DFT results

DFT (r2SCAN) gives Nb₆O₂₆Ti₅Zn [P2/m, No. 10] a modulus of elasticity in shear of 60 GPa and a modulus of elasticity in tension of 162 GPa.
r²SCAN+rVV10 gives P₂Ra₂S₆ [P31m, No. 157] a modulus of elasticity in shear of 14 GPa and a modulus of elasticity in tension of 35 GPa.
DFT (r2SCAN) predicts that NbGeSb [I4/mmm] has a modulus of elasticity in shear of 70 GPa and a modulus of elasticity in tension of 178 GPa.
DFT (r2SCAN) predicts that Ga₄InO₁₅Sc₃TiZn [C2, No. 5] has a modulus of elasticity in shear of 65 GPa and a modulus of elasticity in tension of 170 GPa.
DFT (r2SCAN) gives Dy₂Ga₂O₇Zn [Pnnm, No. 58] a modulus of elasticity in shear of 70 GPa and a modulus of elasticity in tension of 185 GPa.
r²SCAN+rVV10 gives Cs₆Ga₁₂Ge₁₃Sb₅Si₄ [F4̄3m, No. 216] a modulus of elasticity in shear of 37 GPa and a modulus of elasticity in tension of 89 GPa.
r²SCAN+rVV10 gives AlCdF₆Li [P6₃22, No. 182] a modulus of elasticity in shear of 37 GPa and a modulus of elasticity in tension of 98 GPa.
DFT (r2SCAN) gives marcasite-type NiSe2 [Pnnm] a modulus of elasticity in shear of 49 GPa and a modulus of elasticity in tension of 122 GPa.